V_O–Cl complex near the a-SiO2/a-InGaZnO4 interface, model 2 (5.7 Å into the amorphous SiO2 from interface 1) was studied in DFT (r2SCAN) (remark: one site in one model; not checked against measurements), where its Eb(Cl) at constant q = +1 (vs. free Cl atom, Eb > 0 means bound) equals 4.27 eV, its Eb(Cl) at constant q = 0 (vs. free Cl atom, Eb > 0 means bound) equals 1.12 eV, its chlorine binding energy (positive when bound, relative to the free atom) for EF at the top of the valence band of amorphous InGaZnO4 equals 2.37 eV, its binding energy of Cl relative to a free Cl atom (positive if bound), Fermi level at midgap of amorphous InGaZnO4 equals 3.13 eV and its binding energy of Cl relative to a free Cl atom (positive if bound), Fermi level at the CBM of amorphous InGaZnO4 equals 2.43 eV.
Within DFT (r2SCAN), oxygen vacancy with incorporated chlorine near the interface between amorphous HfO2 and the amorphous In2O3 beneath it (0.6 Å into the amorphous In2O3 from interface 1) (remark: one site in one model; a lower structure may be missing; not checked against measurements) is found to have a chlorine binding energy (positive when bound, relative to the free atom) for EF at the top of the valence band of amorphous In2O3 of 1.53 eV, a binding energy of Cl relative to a free Cl atom (positive if bound), Fermi level at midgap of amorphous In2O3 of 2.09 eV and a binding energy of Cl relative to a free Cl atom (positive if bound), Fermi level at the CBM of amorphous In2O3 of 2.65 eV.